## hydroxylated monoclinic HfO<sub>2</sub>(-111) surface (2.3 terminal OH/nm², 2.3 bridging OH/nm²), surface Hf atom (bonded to 6 O, and to O of the adsorbate; 1.6 Å below the adsorbate-free surface's top heavy atom; one of 2 alike) beside the adsorbed product of the step O-Ti(OiPr)3* + H2O → O-Ti(OH)(OiPr)2* + iPrOH (earlier: Ti(OiPr)4 binds at O-H and loses OiPr as iPrOH), coverage = 0.76/nm2
HSE06 ΔSCF on r²SCAN+rVV10 geometries results
remark: its lab check passed, but had no case like this; its calibration, in a metal, may not carry over; the product may have lower forms; less sure for a transition metal in a compound
Hf 4f7/2 binding energy (referenced to the vacuum level of the adsorbate-free surface, calibrated to one measured line): 21.46 eV